Calculated properties

| Compound | System | Method | Largest Cl–Y–Cl bond angle [degrees] |
|---|---|---|---|
| gaseous YCl3(CO)⁻ | doublet, anion of: carbonyltrichloroyttrium | ωB97X-D3(BJ) | 113 |